{"formula": "Zr2Si", "sg": "I4/mcm", "case": "substitutional rhodium impurity at the zirconium site, substituted fraction x = 1/16", "xc": "HSE06", "ΔE_sub [eV]": 0.78}
{"formula": "Y2C3N6", "sg": "P-1", "case": "Au substituting for Y, 1 in 6", "xc": "r2SCAN", "ΔE_sub [eV]": 10.09}
{"formula": "ScRh3Si7", "sg": "R-3c", "case": "Pb substituting for Si (9-fold site), 1 in 28", "xc": "r²SCAN+SOC", "remark": "doubtful: it includes the strain energy of another functional's geometry", "ΔE_sub [eV]": 2.61}
{"formula": "ZrNi2Si3", "sg": "C2/m", "case": "substitutional zinc impurity at the silicon site (5-fold site), substituted fraction x = 1/24", "xc": "HSE06", "remark": "doubtful", "ΔE_sub [eV]": 2.35}
{"formula": "CaAgGe2", "sg": "Pnma", "case": "substitutional hafnium impurity at the calcium site, substituted fraction x = 1/8", "xc": "r2SCAN", "ΔE_sub [eV]": 1.88}
{"formula": "RuO2", "sg": "P42/mnm", "case": "Zr substituting for Ru, 1 in 8", "xc": "LAK", "remark": "doubtful: it includes the strain energy of another functional's geometry", "ΔE_sub [eV]": -6.02}
{"formula": "CdZnSeTe", "sg": "I212121", "case": "Sb substituting for Se (site 2 of 2), 1 in 8", "xc": "PBEsol", "remark": "doubtful", "ΔE_sub [eV]": 1.82}
{"formula": "CaMgScIn", "sg": "F-43m", "case": "Zr substituting for Sc, 1 in 8", "xc": "PBEsol", "ΔE_sub [eV]": 0.74}